DFT results

Compound; System; Functional; Remark; Result
bare (100) face of TiN; "reaction MoCl5 → MoCl4* + Cl* at a full inhibitor layer of 1-octanethiol (bound by OctSH → C8H17S* + ½ H2; 5.6 per nm²), less one molecule per cell,, 1.78 nm² cell"; optB88-vdW//r²SCAN+rVV10; "not checked against measurements; other bonds change too; the inhibitors move aside, over an unknown barrier; the reference layer relaxed to a lower form"; reaction energy from the separated reactants to the adsorbed products -1.49 eV
aminated monoclinic HfO2(001), with 3.8 bridging NH2 and 3.8 bridging OH per nm²; reaction N-H* + MoO2Cl2 → N-MoO2Cl* + HCl, 1.06 nm² cell; ωB97M-V//r²SCAN+rVV10; "not checked against measurements; the slab has a lower form"; "reaction energy from the separated reactants to the adsorbed products -1.25 eV; ΔE_rxn (separated reactants → separated products) -0.71 eV; energy cost of desorbing the volatile by-product 0.54 eV"
amorphous SiO2 with 4.1×10¹⁴ OH/cm²; reaction O-H* + Mn(EtCp)2 → O-Mn(EtCp)* + EtCpH (Mn(EtCp)2 = bis(ethylcyclopentadienyl)manganese), 1.45 nm² cell; optB88-vdW//r²SCAN+rVV10; "not checked against measurements; one patch of a glass that a learned potential made; the gas's spin state is unsure; the slab has a lower form"; "reaction energy from the separated reactants to the adsorbed products -2.12 eV; ΔE_rxn (separated reactants → separated products) -0.57 eV; reaction energy between isolated reactants and isolated products, surface annealed -0.83 eV"
amorphous MoO3 slab with a surface OH density of 4.1 per nm², modeling the native oxide on molybdenum; "reaction [C5H5N]* + Ru(tmm)(CO)3 → [C5H5N]Ru(tmm)(CO)2* + CO (Ru(tmm)(CO)3 = tricarbonyl(trimethylenemethane)ruthenium) at a full inhibitor layer of pyridine (bound by pyridine → C5H4N* + H*; 2.0 per nm²), 1.46 nm² cell"; r²SCAN+rVV10; "not checked against measurements; a structure isn't fully relaxed; one patch of a glass that a learned potential made"; reaction energy from the separated reactants to the adsorbed products 0.99 eV
clean Cu(111) surface; reaction Ru(dmpd)2 → Ru(dmpd)* + dmpd* (Ru(dmpd)2 = bis(2,4-dimethylpentadienyl)ruthenium), 1.48 nm² cell; optB88-vdW//r²SCAN+rVV10; not checked against measurements; reaction energy from the separated reactants to the adsorbed products -0.82 eV
clean Co(0001) surface; "reaction C4H10O3P* + H2O → BuPO3H2 + OH* at a full inhibitor layer of butylphosphonic acid (bound by BuPO3H2 → PC4H10O3* + ½ H2; 5.4 per nm²), 1.47 nm² cell"; optB88-vdW//r²SCAN+rVV10; "r2SCAN+rVV10 missed its lab check on layers' densities and losses; a structure isn't fully relaxed"; "reaction energy from the separated reactants to the adsorbed products 0.46 eV; ΔE_rxn (separated reactants → separated products) 1.68 eV; energy cost of desorbing the volatile by-product 1.23 eV"
clean Ru(0001) surface; "reaction CCTBA → CCTBA* (between the inhibitors; CCTBA = dicobalt hexacarbonyl tert-butylacetylene) at a full inhibitor layer of (dimethylamino)trimethylsilane (bound by SiMe3(NMe2) → SiC5H14N* + ½ H2; 1.9 per nm²), 1.57 nm² cell"; r²SCAN+rVV10; "not checked against measurements; other bonds change too; the inhibitors move aside, over an unknown barrier"; reaction energy from the separated reactants to the adsorbed products -4.03 eV
clean W(110) surface; "reaction Hf(NMe2)4 → C8H23HfN4* + H* (by C-H scission; Hf(NMe2)4 = tetrakis(dimethylamido)hafnium) at a full inhibitor layer of diethyl disulfide (bound by Et2S2 → 2 C2H5S*; 2.7 per nm²), 1.48 nm² cell"; r²SCAN+rVV10; "not checked against measurements; a product has no bond to the surface, and might desorb; the inhibitors move aside, over an unknown barrier"; reaction energy from the separated reactants to the adsorbed products 0.59 eV
2×1 reconstruction of the Si0.5Ge0.5 (100) surface terminated with one chlorine per dimerized atom; reaction Si3H8 → SiH(SiH3)2* + H*, 1.22 nm² cell; ωB97M-V//r²SCAN+rVV10; "not checked against measurements; one random arrangement of the alloy"; reaction energy from the separated reactants to the adsorbed products 0.01 eV